DFT results

According to DFT-PBEsol, Be at the Mo Σ3 (111) symmetric tilt GB with [1-10] tilt axis (bcc) (solute concentration at the boundary of 1 atom/0.69 nm²) (remark: the same calculation in r2SCAN missed its lab check) has a segregation energy from a substitutional site in bulk Mo (negative if bound) (most stable site) of -1.22 eV.